With GGA-PBEsol, we obtain for a Mg-for-vanadium substitution in tetragonal O$_4$V$_2$Zn (1 in 8) a unit-cell edge length a of 5.844 Å, a unit cell dimension c of 8.350 Å, an average distance from the dopant site to its 6 nearest neighbors of 2.058 Å and a change in average atomic volume of -0.202 %.
With r²SCAN, we obtain for an In-for-Be substitution in BeNaP [P-6m2, No. 187] (1 in 12) a unit-cell edge length a of 3.714 Å, a unit cell dimension c of 4.481 Å, an average distance from the dopant site to its 3 nearest neighbors of 2.424 Å and a change in average atomic volume of 3.326 %.
With r²SCAN, we obtain for Al$_5$CuRh$_6$ [C2/m, No. 12] a unit-cell edge length a of 4.197 Å, a b-axis lattice constant of 12.60 Å and a unit cell dimension c of 5.942 Å.
Calculations on a Nb-for-vanadium substitution in O$_6$UV$_2$ [P-31m, No. 162] (25% Nb) with GGA-PBEsol yield a unit-cell edge length a of 5.001 Å, a unit cell dimension c of 4.838 Å, an average distance from the dopant site to its 6 nearest neighbors of 2.007 Å and a change in average atomic volume of 3.698 %.
Calculations on Mo8P5 [Pm] with r²SCAN yield a unit-cell edge length a of 6.540 Å, a b-axis lattice constant of 3.203 Å and a unit cell dimension c of 9.412 Å.
With GGA-PBEsol, we obtain for a slab cut parallel to the (10-10) plane of Cu$_2$LiP$_2$Y (about 14 Å thick) a unit-cell edge length a of 3.936 Å, a b-axis lattice constant of 6.474 Å, a mean nearest-neighbour distance of 2.384 Å and a thickness d from the bottommost to the topmost atom of 12.47 Å.
Calculations on CaFe$_2$PSi [I4mm, No. 107] with GGA-PBEsol yield a unit-cell edge length a of 3.852 Å, a unit cell dimension c of 9.582 Å, a crystal density of 4.925 g cm⁻³, a mean nearest-neighbour distance of 2.363 Å and a shortest nearest-neighbor distance of 2.186 Å.
With r²SCAN, we obtain for a Na-for-Sr substitution in AlO$_6$RuSr$_2$ [Fm-3m, No. 225] (1 in 8) (remark: not the ground state) a unit-cell edge length a of 7.679 Å, an average distance from the dopant site to its 12 nearest neighbors of 2.734 Å and a change in average atomic volume of -1.058 %.
With r²SCAN, we obtain for AuBa$_2$Sb [P4/mmm, No. 123] a unit-cell edge length a of 5.803 Å and a unit cell dimension c of 4.209 Å.
Calculations on Li substituting for Zn in HgZnS2 [I-42d] (1 in 8) with r²SCAN yield a unit-cell edge length a of 5.647 Å, a unit cell dimension c of 11.27 Å, an average distance from the dopant site to its 4 nearest neighbors of 2.380 Å and a change in average atomic volume of -0.143 %.
Calculations on MgO$_6$Zn$_5$ [Pm, No. 6] with r²SCAN yield a unit-cell edge length a of 5.569 Å, a b-axis lattice constant of 3.225 Å and a unit cell dimension c of 7.882 Å.
With r²SCAN, we obtain for a Ta-for-Zn substitution in ilmenite-type GeO$_3$Zn (12.5% Ta) a unit-cell edge length a of 5.063 Å, a unit cell dimension c of 13.97 Å, an average distance from the dopant site to its 3 nearest neighbors of 1.965 Å and a change in average atomic volume of 4.776 %.
Calculations on MgPb$_7$Se$_8$ [P-1, No. 2] with r²SCAN yield a unit-cell edge length a of 4.304 Å, a b-axis lattice constant of 7.507 Å and a unit cell dimension c of 14.28 Å.
With GGA-PBEsol, we obtain for Si substituting for Ga (site 2 of 3) in Ba2PtPd3Ga4 [C222] (1 in 12) a unit-cell edge length a of 6.340 Å, a b-axis lattice constant of 6.248 Å, a unit cell dimension c of 10.32 Å, an average distance from the dopant site to its 4 nearest neighbors of 2.482 Å and a change in average atomic volume of -0.530 %.
With r²SCAN, we obtain for CdSe [Pmmn, No. 59] a unit-cell edge length a of 4.349 Å, a b-axis lattice constant of 13.44 Å and a unit cell dimension c of 6.445 Å.
Calculations on a Se-for-P substitution (next to 3 Ga and 1 In) in ordered In$_{0.25}$Ga$_{0.75}$P$_{0.5}$As$_{0.5}$ [R3m, No. 160] (1 in 8) with r²SCAN yield a unit-cell edge length a of 4.047 Å, a unit cell dimension c of 39.44 Å, an average distance from the dopant site to its 4 nearest neighbors of 2.639 Å and a change in average atomic volume of 2.140 %.
With r²SCAN, we obtain for CoLa$_2$MgY [P4/mmm, No. 123] a unit-cell edge length a of 5.199 Å and a unit cell dimension c of 5.580 Å.
Calculations on Ba5Al5Si [P-6m2] with r²SCAN yield a unit-cell edge length a of 6.013 Å and a unit cell dimension c of 11.05 Å.
Calculations on an As-for-S substitution (next to 2 Sn and 1 Ta) in S$_4$Se$_4$Sn$_3$Ta [P2/m, No. 10] (1 in 8) with r2SCAN+D3(BJ) yield a unit-cell edge length a of 6.521 Å, a b-axis lattice constant of 3.698 Å, a unit cell dimension c of 12.15 Å, an average distance from the dopant site to its 3 nearest neighbors of 2.652 Å and a change in average atomic volume of 0.817 %.
With GGA-PBEsol, we obtain for CoCu [R-3m, No. 166] a unit-cell edge length a of 2.475 Å, a unit cell dimension c of 24.54 Å, a crystal density of 9.374 g cm⁻³, a mean nearest-neighbour distance of 2.431 Å and a shortest nearest-neighbor distance of 2.387 Å.
With r²SCAN, we obtain for a S-for-B substitution (3-fold site) in B$_4$Ta$_3$ [Immm, No. 71] (1 in 20) a unit-cell edge length a of 3.169 Å, a b-axis lattice constant of 3.305 Å, a unit cell dimension c of 14.05 Å, an average distance from the dopant site to its 3 nearest neighbors of 2.056 Å and a change in average atomic volume of 2.036 %.
With r²SCAN, we obtain for a Sb-for-Si substitution in a sheet of SiTe$_2$ (1 in 8) a unit-cell edge length a of 6.758 Å, a b-axis lattice constant of 9.452 Å, a thickness d from the bottommost to the topmost atom of 4.049 Å, an average distance from the dopant site to its 4 nearest neighbors of 2.892 Å and a relative variation of the area per atom of 5.300 %.
With r²SCAN, we obtain for Na substituting for Ta in Ba2LaTaO6 [R-3] (1 in 4) a unit-cell edge length a of 6.204 Å, a unit cell dimension c of 14.82 Å, an average distance from the dopant site to its 6 nearest neighbors of 2.278 Å and a change in average atomic volume of 1.656 %.
With GGA-PBEsol, we obtain for In$_5$LaMn [P4/mmm, No. 123] a unit-cell edge length a of 4.677 Å and a unit cell dimension c of 7.628 Å.